Computed values

## Be2Sn2P3Sb (C2, No. 5)
PET-OMat-S (machine-learned potential) results
lowest zone-centre optic mode frequency (negative when imaginary): 84.82 cm^-1

## YAuZnIn (F-43m, No. 216)
GGA-PBEsol results
lowest zone-centre optic mode frequency (negative when imaginary): 94.26 cm^-1
dimensionless electron–phonon coupling λ_el-ph: 0.413
mean free path of electrons at room temperature: 9.310 nm

## Pb3SnTe4 (C2/m, No. 12)
GAM results
lowest zone-centre optic mode frequency (negative when imaginary): -58.20 cm^-1

## CaMg5P4 (P-3m1), +0.8% biaxial strain in the (0001) plane
SevenNet-l3i5+D3(BJ) (machine-learned potential) results
lowest zone-centre optic mode frequency (negative when imaginary): 84.79 cm^-1

## In4NPAs2 (P-42m, No. 111)
HSE12s results
lowest zone-centre optic mode frequency (negative when imaginary): 66.93 cm^-1

## Sr3PbS4 (P4/mmm)
SevenNet-0 (machine-learned potential) results
lowest zone-centre optic mode frequency (negative when imaginary): 23.23 cm^-1

## Ni2CuAl (I4/mmm, No. 139)
GGA-PBEsol results
lowest zone-centre optic mode frequency (negative when imaginary): 197.6 cm^-1

## Cd4SnSe5 (I4/mmm), on the lattice of Cd4SnS5
r²SCAN results
lowest zone-centre optic mode frequency (negative when imaginary): 34.57 cm^-1

## BaCaAg4Si4 (Cmmm, No. 65)
MACE-MPA-0 (machine-learned potential) results
lowest zone-centre optic mode frequency (negative when imaginary): 53.38 cm^-1

## MgCd3S4 (Pmm2)
r²SCAN results
lowest zone-centre optic mode frequency (negative when imaginary): 47.34 cm^-1
mean electronic dielectric constant ε_∞: 4.956
long-wavelength index of refraction (isotropic average): 2.226

## Mg2GaSn (I4/mmm, No. 139)
PET-MAD-S 1.6 (machine-learned potential) results
lowest zone-centre optic mode frequency (negative when imaginary): 83.26 cm^-1

## Ba2AgAuO4 (C2/m, No. 12)
PBE0+SOC results
lowest zone-centre optic mode frequency (negative when imaginary): 44.28 cm^-1

## Na2MoO2Se2 (C2/c, No. 15), in the Na2MoO2S2 lattice
HSE06 results
remark: doubtful: it relaxed to a cell whose proportions differ from the given one's by over 8%
lowest zone-centre optic mode frequency (negative when imaginary): 30.17 cm^-1

## Hg3ZnTe4 (Pm), -1.2% uniaxial strain along [100]
GGA-PBEsol results
lowest zone-centre optic mode frequency (negative when imaginary): 15.16 cm^-1

## VGe2 (P6222)
GGA-PBEsol results
lowest zone-centre optic mode frequency (negative when imaginary): 108.4 cm^-1

## GeGa2O4 (Ama2, No. 40), under biaxial strain of +2% in the (010) plane
r²SCAN results
lowest zone-centre optic mode frequency (negative when imaginary): 42.63 cm^-1
mean electronic dielectric constant ε_∞: 3.540
long-wavelength index of refraction (isotropic average): 1.881

## Na3LiSe2 (P-4m2, No. 115)
SevenNet-l3i5+D3(BJ) (machine-learned potential) results
lowest zone-centre optic mode frequency (negative when imaginary): 83.22 cm^-1

## ZnHg3S2Te2 (R3m)
r²SCAN results
lowest zone-centre optic mode frequency (negative when imaginary): 18.67 cm^-1

## SrPdH4 (Immm), +1.5% shear strain between [001] and [100]
vdW-DF2 results
lowest zone-centre optic mode frequency (negative when imaginary): 92.23 cm^-1

## ZrTeSe2S2 (P-1, No. 2)
PET-MAD-S 1.6+D3(BJ) (machine-learned potential) results
lowest zone-centre optic mode frequency (negative when imaginary): 29.42 cm^-1

## Na4BrCl3 (Amm2), on the lattice of Ag4BrCl3
GGA-PBEsol results
lowest zone-centre optic mode frequency (negative when imaginary): -35.32 cm^-1
mean electronic dielectric constant ε_∞: 2.252
long-wavelength index of refraction (isotropic average): 1.501

## B5PAsSb3 (R3m, No. 160), under biaxial strain of +1.5% in the (10-10) plane
HSE06 results
lowest zone-centre optic mode frequency (negative when imaginary): 73.18 cm^-1

## ceria (CeO2) (Fm-3m, No. 225), (111) in-plane biaxial strain of +1.5%, no out-of-plane cell relaxation
optPBE-vdW results
lowest zone-centre optic mode frequency (negative when imaginary): 235.5 cm^-1

## CeIrCoO6 (P312, No. 149)
MACE-MPA-0 (machine-learned potential) results
lowest zone-centre optic mode frequency (negative when imaginary): 119.0 cm^-1